Calculated properties

When SnHfS4 in P3m1 is calculated with rVV10 (remark: without LO-TO splitting), the ω_max(Γ) is 334 cm⁻¹.
We ran rVV10 on zirconium trisulfide in P21/m (uniaxial [010] strain of +3%, laterally clamped) (remark: without LO-TO splitting) and found that its ω_max(Γ) is 500 cm⁻¹. In the lab, unstrained ZrS3 (P21/m) shows a highest zone-centre phonon of 527 cm⁻¹ (298 K, Ag mode, Raman).
When Lu2AgAsSe2 in I-4m2 (using the AgIn2AsSe2 cell parameters) is calculated with PET-OMAD-S (machine-learned potential) (remark: without LO-TO splitting), the ω_max(Γ) is 208 cm⁻¹.
We ran MEAM (force field) on TiAl3-type Pd3V (applied [100]–[001] shear of +1.5%) (remark: without LO-TO splitting) and found that its ω_max(Γ) is 270 cm⁻¹.
We ran PET-OMat-S (machine-learned potential) on SrTiF5 in C2/c (remark: without LO-TO splitting) and found that its ω_max(Γ) is 559 cm⁻¹.
When Cd2RuTa3 in P4/mmm is calculated with PET-OMat-S (machine-learned potential) (remark: without LO-TO splitting), the ω_max(Γ) is 168 cm⁻¹.
When ZnHg2Mg2S5 in R3m (under biaxial strain of -2.25% in the (11-20) plane) is calculated with r2SCAN (remark: without LO-TO splitting), the ω_max(Γ) is 404 cm⁻¹.
When TaCrMn in Imma is calculated with PBEsol (remark: without LO-TO splitting), the ω_max(Γ) is 388 cm⁻¹.
We ran r2SCAN on GaAl5PAs5 in P3m1 (-2.4% biaxial strain in the (0001) plane) (remark: without LO-TO splitting) and found that its ω_max(Γ) is 455 cm⁻¹.
We ran HSE06 on CuFeS in P4/nmm (remark: without LO-TO splitting) and found that its ω_max(Γ) is 449 cm⁻¹.
We ran PBEsol on Cu2AgIr in Pmm2 (remark: without LO-TO splitting) and found that its ω_max(Γ) is 235 cm⁻¹.
When Hg2Mg2Se3Te in R3m (under biaxial strain of -1% in the (11-20) plane) is calculated with MACE-MPA-0 (machine-learned potential) (remark: without LO-TO splitting), the ω_max(Γ) is 291 cm⁻¹.